First-principles data

tetragonal GeP, V_P⁰, 32-atom simulation cell by DFT (r2SCAN) → average nearest-neighbor outward relaxation at the defect site -0.072 Å, maximum host-atom displacement 0.540 Å
Pb5SnS5Te (Cm), neutral Pb vacancy (site 1 of 5), 36-atom cell by r²SCAN+rVV10 → average nearest-neighbor outward relaxation at the defect site 0.272 Å, maximum host-atom displacement 1.163 Å
Cu9Al4 (P-43m), neutral Cu vacancy (site 4 of 6), 52-atom cell by DFT (r2SCAN) → average nearest-neighbor outward relaxation at the defect site -0.064 Å, maximum host-atom displacement 0.241 Å
BaMgPF (P4/nmm), neutral P vacancy, 64-atom cell by DFT (r2SCAN) → average nearest-neighbor outward relaxation at the defect site -0.007 Å, maximum host-atom displacement 0.067 Å
CdZn₃S₂Te₂ (No. 6), Te_Cd⁰, 32-atom simulation cell by hybrid DFT (HSE06) → average nearest-neighbor outward relaxation at the defect site 0.148 Å, maximum host-atom displacement 0.415 Å
W₂MoAl₃N₆ (No. 156), V_N⁰ (site 4 of 6), 48-atom simulation cell by DFT-PBEsol → average nearest-neighbor outward relaxation at the defect site -0.086 Å, maximum host-atom displacement 0.096 Å
In₂BAs₃ (No. 156), V_As⁰ (site 1 of 6), 48-atom simulation cell by DFT (r2SCAN) → average nearest-neighbor outward relaxation at the defect site -0.290 Å, maximum host-atom displacement 0.603 Å
Na₂MgZrSe₄ (No. 10), V_Se⁰ (next to 2 Mg, 3 Na and 1 Zr), 32-atom simulation cell by DFT (r2SCAN) → average nearest-neighbor outward relaxation at the defect site 0.236 Å, maximum host-atom displacement 0.388 Å
CsNa₂P (No. 59), V_P⁰, 32-atom simulation cell by DFT (r2SCAN) → average nearest-neighbor outward relaxation at the defect site 0.088 Å, maximum host-atom displacement 0.231 Å
Mo₇Cr (No. 166), V_Mo⁰ (site 1 of 3), 32-atom simulation cell by DFT (r2SCAN) → average nearest-neighbor outward relaxation at the defect site -0.020 Å, maximum host-atom displacement 0.069 Å
Ga₃Al₅P₄As₄ (No. 160), V_Al⁰ (site 3 of 5), 48-atom simulation cell by DFT (r2SCAN) → average nearest-neighbor outward relaxation at the defect site 0.050 Å, maximum host-atom displacement 0.082 Å
In₃Al₂AsSb₄ (No. 5), In_Sb⁰ (next to 1 Al and 3 In), 30-atom simulation cell by DFT (r2SCAN) → average nearest-neighbor outward relaxation at the defect site -0.022 Å, maximum host-atom displacement 0.261 Å
Pt₅Pd₇ (No. 8), V_Pt⁰ (site 1 of 5), 36-atom simulation cell by DFT (r2SCAN) → average nearest-neighbor outward relaxation at the defect site -0.062 Å, maximum host-atom displacement 0.105 Å
ScMnCo₂C (No. 10), V_Co⁰, 30-atom simulation cell by DFT-PBEsol → average nearest-neighbor outward relaxation at the defect site -0.153 Å, maximum host-atom displacement 0.203 Å
CdSn₃Zn₂O₆ (No. 6), V_Zn⁰ (4-fold site), 24-atom simulation cell by HSE06+D3 → average nearest-neighbor outward relaxation at the defect site 0.427 Å, maximum host-atom displacement 0.770 Å
W₃Mo₃RuIr (No. 146), Ru_Ir⁰, 32-atom simulation cell by DFT (r2SCAN) → average nearest-neighbor outward relaxation at the defect site -0.008 Å, maximum host-atom displacement 0.014 Å
Sr₂Pt₄Zn₃Al (No. 115), Zn_Pt⁰ (site 1 of 3), 40-atom simulation cell by DFT (r2SCAN) → average nearest-neighbor outward relaxation at the defect site 0.005 Å, maximum host-atom displacement 0.048 Å
Ti6C5F (C2/m), neutral C vacancy (site 3 of 3), 36-atom cell by DFT (r2SCAN) → average nearest-neighbor outward relaxation at the defect site 0.101 Å, maximum host-atom displacement 0.128 Å
Ag2MnAlS4 (I-4), neutral Ag vacancy (site 1 of 2), 32-atom cell by DFT (r2SCAN) → average nearest-neighbor outward relaxation at the defect site -0.057 Å, maximum host-atom displacement 0.077 Å
EuAu₂Ge₂ (No. 139), V_Eu⁰, 25-atom simulation cell by DFT-PBEsol → average nearest-neighbor outward relaxation at the defect site 0.006 Å, maximum host-atom displacement 0.061 Å
Y₃Sn₇ (No. 65), V_Sn⁰ (site 2 of 4), 30-atom simulation cell by DFT (r2SCAN) → average nearest-neighbor outward relaxation at the defect site -0.057 Å, maximum host-atom displacement 0.304 Å
CaYAgIn (No. 216), Ag_Ca⁰, 32-atom simulation cell by DFT (r2SCAN) → average nearest-neighbor outward relaxation at the defect site -0.174 Å, maximum host-atom displacement 0.193 Å
Ga₇As₅Sb₂ (No. 1), Ga_As⁰ (site 3 of 5), 28-atom simulation cell by DFT (r2SCAN) → average nearest-neighbor outward relaxation at the defect site -0.028 Å, maximum host-atom displacement 0.100 Å
Sr₂Cu₄GeAs₃ (No. 115), V_Cu⁰ (site 3 of 3), 30-atom simulation cell by DFT (r2SCAN) → average nearest-neighbor outward relaxation at the defect site 0.000 Å, maximum host-atom displacement 0.079 Å
SrCa₂YPt (No. 123), V_Sr⁰, 30-atom simulation cell by DFT (r2SCAN) → average nearest-neighbor outward relaxation at the defect site -0.041 Å, maximum host-atom displacement 0.211 Å
InGa₆As₃Sb₄ (No. 44), V_As⁰ (site 1 of 3), 28-atom simulation cell by DFT (r2SCAN) → average nearest-neighbor outward relaxation at the defect site -0.141 Å, maximum host-atom displacement 0.990 Å
MgZr3Ti2 (P4/mmm), neutral Ti vacancy, 24-atom cell by DFT (r2SCAN) → average nearest-neighbor outward relaxation at the defect site -0.154 Å, maximum host-atom displacement 2.297 Å
HfPd5In4 (P4/mmm), neutral In vacancy (next to 6 In and 8 Pd), 40-atom cell by DFT (r2SCAN) → average nearest-neighbor outward relaxation at the defect site -0.005 Å, maximum host-atom displacement 0.245 Å
YbRh2 (Fd-3m), neutral Rh vacancy, 24-atom cell by DFT-PBEsol → average nearest-neighbor outward relaxation at the defect site 0.003 Å, maximum host-atom displacement 0.032 Å
RbKMg₂Bi₂ (No. 99), V_Mg⁰, 24-atom simulation cell by DFT (r2SCAN) → average nearest-neighbor outward relaxation at the defect site -0.003 Å, maximum host-atom displacement 0.146 Å
K2CuBr3 (Pnma), neutral K vacancy (7-fold site), 48-atom cell by DFT (r2SCAN) → average nearest-neighbor outward relaxation at the defect site 0.040 Å, maximum host-atom displacement 0.074 Å
Ti₃FeS₆ (No. 163), V_Ti⁰ (site 2 of 2), 40-atom simulation cell by DFT (r2SCAN) → average nearest-neighbor outward relaxation at the defect site 0.030 Å, maximum host-atom displacement 0.276 Å